Simulation summary

Formula; Theory; Remark; Static dielectric constant
melt-quenched amorphous SiO2–B2O3–K2O (68.4 mol% SiO2, 18.4 mol% B2O3, 13.2 mol% K2O); r2SCAN meta-GGA; a learned potential made the glass; 5.05
melt-quenched amorphous Al0.5Hf0.5O0.7N0.7; r2SCAN meta-GGA; a learned potential made the glass; 15.9
melt-quenched amorphous Al2O3–ZrO2 (58.7 mol% Al2O3, 41.3 mol% ZrO2); r2SCAN meta-GGA; a learned potential made the glass; 13.1
amorphous La52Ti40Ge8 oxide; r2SCAN meta-GGA; a learned potential made the glass; 22.3
melt-quenched amorphous C35H25Si40 (mass density 2.085 g cm⁻³); r2SCAN meta-GGA; a learned potential made the glass; 8.00
melt-quenched amorphous Se45Ga28Ge27; r2SCAN meta-GGA; a learned potential made the glass; 16.1
melt-quenched amorphous Si0.6Al0.4O0.94N0.57; r2SCAN meta-GGA; a learned potential made the glass; 7.58
melt-quenched amorphous Se92P8; r2SCAN meta-GGA; a learned potential made the glass; 8.88
melt-quenched amorphous ZnO–GeO2–WO3–In2O3 (43.8 mol% ZnO, 31.2 mol% GeO2, 20.8 mol% WO3, 4.2 mol% In2O3); r2SCAN meta-GGA; a learned potential made the glass; 10.8
melt-quenched amorphous TiO2–PbO (73 mol% TiO2, 27 mol% PbO); r2SCAN meta-GGA; a learned potential made the glass; 30.1
melt-quenched amorphous SiO2–La2O3 (82.4 mol% SiO2, 17.6 mol% La2O3); r2SCAN meta-GGA; a learned potential made the glass; 9.55
melt-quenched amorphous B0.5Si0.5O1.38N0.24; r2SCAN meta-GGA; a learned potential made the glass; 4.28
melt-quenched amorphous Zr0.74La0.26O0.75N0.75; r2SCAN meta-GGA; a learned potential made the glass; 30.5
amorphous H45C28Si17O10 at 2.309 g/cm³; r2SCAN meta-GGA; a learned potential made the glass; 5.97
amorphous Si76Zr16B8 oxynitride with 60% N; r2SCAN meta-GGA; a learned potential made the glass; 8.97
melt-quenched amorphous Te76Si24; r2SCAN meta-GGA; a learned potential made the glass; 13.4